Computed values

the gas-phase dissociation Si(SiH3)2⁺ → Si(SiH3) + SiH3⁺ by ωB97M-V//ωB97X-D3(BJ) (remark: not checked against measurements) => 0 K dissociation energy 2.86 eV
amorphous GaF3, reaction Ga(acac)2* + F* + Sn(acac)2(g) → Ga(acac)3* + SnF(acac)(g) at a top Ga atom (originally bonded to 5 F), 1.39 nm² cell by rev-vdW-DF2//r2SCAN+rVV10 (remark: not checked against measurements; a state may be metastable; crowded by its periodic images; one site of one small amorphous model) => reaction energy for uptake of the ligand -0.07 eV